First-principles data

| Formula | Symmetry | System | Method | Remark | Result |
|---|---|---|---|---|---|
| ordered LiCl0.75Br0.25 | Pm-3m, #221 | +2.4% biaxial strain in the (001) plane | PBEsol | without LO-TO splitting | top zone-centre optical mode 336 1/cm |
| Pd2Al3Sn | Pn-3m, #224 | - | PET-OMat-S (machine-learned potential) | - | shear sound speed (polycrystalline) 1.264 km s⁻¹; Debye temperature from elastic constants 160.7 K |
| YAuAgAl | Imm2, #44 | - | r2SCAN | - | cell volume per atom 19.5 Å^3/atom |
| Rb2HfIBr5 | I4mm | - | DD-RSH-CAM | - | calculated band gap 5.21 eV |
| Ca3PtO4 | I4/mmm | - | PBEsol | - | lowest Γ-point phonon frequency excluding acoustic modes (imaginary reported as negative) -165.5 1/cm; mean high-frequency relative permittivity 5.160; long-wavelength index of refraction (isotropic average) 2.272; optical birefringence (extraordinary minus ordinary) -0.202 |
| CoSn2 | I4/mcm, #140 | +1.2% uniaxial strain along [100] | HSE06 | - | calculated band gap 0.00 eV |
| BaCaBeSb2 | Cmc21 | at 2 GPa | r2SCAN | - | cell parameter a 4.508 Å; unit cell dimension b 17.75 Å; lattice constant c 7.198 Å; density 4.957 g cm⁻³; nearest-neighbor distance averaged over all atoms 2.877 Å; shortest Be–neighbor distance in the first coordination shell 2.634 Å |
| ordered Sn0.5Ge0.25Si0.25 | R3m, #160 | - | WC | - | calculated band gap 0.00 eV |